First-principles data

melt-quenched amorphous InGaZnO4 (quench rate 3 K/ps), Ga atom (bonded to 4 O at 1.83 to 1.87 Å), defect-free, melt-quenched sample 4 by DFT-r2SCAN (remark: such values missed their lab check; a learned potential made the glass) → ⁷¹Ga quadrupolar coupling constant C_Q 7.9 MHz, electric-field-gradient (EFG) asymmetry η 0.47
Ga2O3 in the amorphous state, Ga atom (bonded to 4 O at 1.84 to 1.90 Å), defect-free, melt-quenched sample 3 by LAK on r²SCAN geometries (remark: such values missed their lab check; a learned potential made the glass; the sign means little, as η is near 1) → ⁷¹Ga quadrupolar coupling constant C_Q 15.3 MHz